PBEsol + Boltzmann transport with a constant mean free path predicts that monoclinic Ni4Au2Si7 (C2/m) (structure optimized with r2SCAN, axes chosen so that a > c > b) (remark: not checked against measurements) has a transverse orbital magnetoresistance Δρ/ρ (averaged over three axes, with field times mean free path at 100 T nm) of 1.7 %, a transverse orbital magnetoresistance Δρ/ρ (averaged over three axes, with field times mean free path at 1000 T nm) of 42 %, a longitudinal orbital magnetoresistance Δρ/ρ (averaged over three axes, with field times mean free path at 100 T nm) of 0.96 % and a longitudinal orbital magnetoresistance Δρ/ρ (averaged over three axes, with field times mean free path at 1000 T nm) of 20 %.
LAK + Boltzmann transport with a constant mean free path gives trigonal HfCu2P2 (P-3m1) (r2SCAN-relaxed structure) (remark: not checked against measurements) a transverse orbital magnetoresistance Δρ/ρ (averaged over three axes, with field times mean free path at 100 T nm) of 2.7 %, a transverse orbital magnetoresistance Δρ/ρ (averaged over three axes, with field times mean free path at 1000 T nm) of 100 %, a longitudinal orbital magnetoresistance Δρ/ρ (averaged over three axes, with field times mean free path at 100 T nm) of 1.1 % and a longitudinal orbital magnetoresistance Δρ/ρ (averaged over three axes, with field times mean free path at 1000 T nm) of 28 %.
r2SCAN + Boltzmann transport with a constant mean free path predicts that hexagonal Ta6Ga5 (P63/mmc) (r2SCAN-relaxed structure) (remark: not checked against measurements) has a transverse orbital magnetoresistance Δρ/ρ (averaged over three axes, with field times mean free path at 100 T nm) of 2.6 %, a transverse orbital magnetoresistance Δρ/ρ (averaged over three axes, with field times mean free path at 1000 T nm) of 59 %, a longitudinal orbital magnetoresistance Δρ/ρ (averaged over three axes, with field times mean free path at 100 T nm) of 1.5 % and a longitudinal orbital magnetoresistance Δρ/ρ (averaged over three axes, with field times mean free path at 1000 T nm) of 23 %.
PBEsol + Boltzmann transport with a constant mean free path gives orthorhombic Ru3Al2B2 (Cmmm) (r2SCAN-relaxed structure, c < a < b) (remark: not checked against measurements) a transverse orbital magnetoresistance Δρ/ρ (averaged over three axes, with field times mean free path at 100 T nm) of 0.88 %, a transverse orbital magnetoresistance Δρ/ρ (averaged over three axes, with field times mean free path at 1000 T nm) of 34 %, a longitudinal orbital magnetoresistance Δρ/ρ (averaged over three axes, with field times mean free path at 100 T nm) of 0.28 % and a longitudinal orbital magnetoresistance Δρ/ρ (averaged over three axes, with field times mean free path at 1000 T nm) of 7.7 %.
LAK + Boltzmann transport with a constant mean free path predicts that C40 NbGe2 (r2SCAN-relaxed structure) (remark: not checked against measurements) has a transverse orbital magnetoresistance Δρ/ρ (averaged over three axes, with field times mean free path at 100 T nm) of 1.2 %, a transverse orbital magnetoresistance Δρ/ρ (averaged over three axes, with field times mean free path at 1000 T nm) of 39 %, a longitudinal orbital magnetoresistance Δρ/ρ (averaged over three axes, with field times mean free path at 100 T nm) of 0.62 % and a longitudinal orbital magnetoresistance Δρ/ρ (averaged over three axes, with field times mean free path at 1000 T nm) of 19 %.
PBEsol + Boltzmann transport with a constant mean free path predicts that orthorhombic YNiSn (Pnma) (structure optimized with r2SCAN, axes chosen so that c > a > b) (remark: not checked against measurements) has a transverse orbital magnetoresistance Δρ/ρ (averaged over three axes, with field times mean free path at 100 T nm) of 2.4 %, a transverse orbital magnetoresistance Δρ/ρ (averaged over three axes, with field times mean free path at 1000 T nm) of 49 %, a longitudinal orbital magnetoresistance Δρ/ρ (averaged over three axes, with field times mean free path at 100 T nm) of 1.4 % and a longitudinal orbital magnetoresistance Δρ/ρ (averaged over three axes, with field times mean free path at 1000 T nm) of 25 %.
HSE06 + Boltzmann transport with a constant mean free path gives YPd5Al2 (I4/mmm) (r2SCAN structure) (remark: not checked against measurements) a transverse orbital magnetoresistance Δρ/ρ (averaged over three axes, with field times mean free path at 100 T nm) of 0.81 %, a transverse orbital magnetoresistance Δρ/ρ (averaged over three axes, with field times mean free path at 1000 T nm) of 30 %, a longitudinal orbital magnetoresistance Δρ/ρ (averaged over three axes, with field times mean free path at 100 T nm) of 0.30 % and a longitudinal orbital magnetoresistance Δρ/ρ (averaged over three axes, with field times mean free path at 1000 T nm) of 10 %.
r2SCAN+SOC + Boltzmann transport with a constant mean free path predicts that orthorhombic Mg2Pb (Pnma) (structure optimized with r2SCAN, axes chosen so that c > a > b) (remark: not checked against measurements) has a transverse orbital magnetoresistance Δρ/ρ (averaged over three axes, with field times mean free path at 100 T nm) of 2.2 %, a transverse orbital magnetoresistance Δρ/ρ (averaged over three axes, with field times mean free path at 1000 T nm) of 60 %, a longitudinal orbital magnetoresistance Δρ/ρ (averaged over three axes, with field times mean free path at 100 T nm) of 0.41 % and a longitudinal orbital magnetoresistance Δρ/ρ (averaged over three axes, with field times mean free path at 1000 T nm) of 5.2 %.
r2SCAN + Boltzmann transport with a constant mean free path predicts that hexagonal Hg (P6/mmm) (r2SCAN-relaxed structure) (remark: not checked against measurements; the lattice has imaginary phonons at 295 K in one or more functionals) has a transverse orbital magnetoresistance Δρ/ρ (averaged over three axes, with field times mean free path at 100 T nm) of 1.0 %, a transverse orbital magnetoresistance Δρ/ρ (averaged over three axes, with field times mean free path at 1000 T nm) of 44 %, a longitudinal orbital magnetoresistance Δρ/ρ (averaged over three axes, with field times mean free path at 100 T nm) of 0.17 % and a longitudinal orbital magnetoresistance Δρ/ρ (averaged over three axes, with field times mean free path at 1000 T nm) of 5.1 %.
HSE06 + Boltzmann transport with a constant mean free path predicts that hexagonal RhTe (P63/mmc) (r2SCAN-relaxed structure) (remark: not checked against measurements) has a transverse orbital magnetoresistance Δρ/ρ (averaged over three axes, with field times mean free path at 100 T nm) of 1.5 %, a transverse orbital magnetoresistance Δρ/ρ (averaged over three axes, with field times mean free path at 1000 T nm) of 36 %, a longitudinal orbital magnetoresistance Δρ/ρ (averaged over three axes, with field times mean free path at 100 T nm) of 0.66 % and a longitudinal orbital magnetoresistance Δρ/ρ (averaged over three axes, with field times mean free path at 1000 T nm) of 15 %.
r2SCAN+SOC + Boltzmann transport with a constant mean free path gives tetragonal YCu2Ge2 (I4/mmm) (r2SCAN-relaxed structure) (remark: not checked against measurements) a transverse orbital magnetoresistance Δρ/ρ (averaged over three axes, with field times mean free path at 100 T nm) of 0.92 %, a transverse orbital magnetoresistance Δρ/ρ (averaged over three axes, with field times mean free path at 1000 T nm) of 25 %, a longitudinal orbital magnetoresistance Δρ/ρ (averaged over three axes, with field times mean free path at 100 T nm) of 0.66 % and a longitudinal orbital magnetoresistance Δρ/ρ (averaged over three axes, with field times mean free path at 1000 T nm) of 17 %.
PBEsol + Boltzmann transport with a constant mean free path gives Y3Cu4Ge4 (Immm) (r2SCAN structure, axes a < b < c) (remark: not checked against measurements) a transverse orbital magnetoresistance Δρ/ρ (averaged over three axes, with field times mean free path at 100 T nm) of 1.5 %, a transverse orbital magnetoresistance Δρ/ρ (averaged over three axes, with field times mean free path at 1000 T nm) of 39 %, a longitudinal orbital magnetoresistance Δρ/ρ (averaged over three axes, with field times mean free path at 100 T nm) of 0.56 % and a longitudinal orbital magnetoresistance Δρ/ρ (averaged over three axes, with field times mean free path at 1000 T nm) of 10 %.
r2SCAN+SOC + Boltzmann transport with a constant mean free path predicts that orthorhombic LaRe2Si2 (Imma) (r2SCAN-relaxed structure, a < b < c) (remark: not checked against measurements) has a transverse orbital magnetoresistance Δρ/ρ (averaged over three axes, with field times mean free path at 100 T nm) of 1.6 %, a transverse orbital magnetoresistance Δρ/ρ (averaged over three axes, with field times mean free path at 1000 T nm) of 57 %, a longitudinal orbital magnetoresistance Δρ/ρ (averaged over three axes, with field times mean free path at 100 T nm) of 0.67 % and a longitudinal orbital magnetoresistance Δρ/ρ (averaged over three axes, with field times mean free path at 1000 T nm) of 17 %.
r2SCAN + Boltzmann transport with a constant mean free path gives rock salt TaC (r2SCAN-relaxed structure) (remark: not checked against measurements) a transverse orbital magnetoresistance Δρ/ρ (averaged over three axes, with field times mean free path at 100 T nm) of 0.24 %, a transverse orbital magnetoresistance Δρ/ρ (averaged over three axes, with field times mean free path at 1000 T nm) of 10 %, a longitudinal orbital magnetoresistance Δρ/ρ (averaged over three axes, with field times mean free path at 100 T nm) of 0.097 % and a longitudinal orbital magnetoresistance Δρ/ρ (averaged over three axes, with field times mean free path at 1000 T nm) of 2.9 %.
PBEsol + Boltzmann transport with a constant mean free path gives MgCo6Ge6 (P6/mmm) (r2SCAN structure) (remark: not checked against measurements) a transverse orbital magnetoresistance Δρ/ρ (averaged over three axes, with field times mean free path at 100 T nm) of 2.5 %, a transverse orbital magnetoresistance Δρ/ρ (averaged over three axes, with field times mean free path at 1000 T nm) of 38 %, a longitudinal orbital magnetoresistance Δρ/ρ (averaged over three axes, with field times mean free path at 100 T nm) of 1.6 % and a longitudinal orbital magnetoresistance Δρ/ρ (averaged over three axes, with field times mean free path at 1000 T nm) of 20 %.
HSE06 + Boltzmann transport with a constant mean free path gives CaCu2Si2 (I4/mmm) (r2SCAN structure) (remark: not checked against measurements) a transverse orbital magnetoresistance Δρ/ρ (averaged over three axes, with field times mean free path at 100 T nm) of 0.48 %, a transverse orbital magnetoresistance Δρ/ρ (averaged over three axes, with field times mean free path at 1000 T nm) of 19 %, a longitudinal orbital magnetoresistance Δρ/ρ (averaged over three axes, with field times mean free path at 100 T nm) of 0.20 % and a longitudinal orbital magnetoresistance Δρ/ρ (averaged over three axes, with field times mean free path at 1000 T nm) of 9.1 %.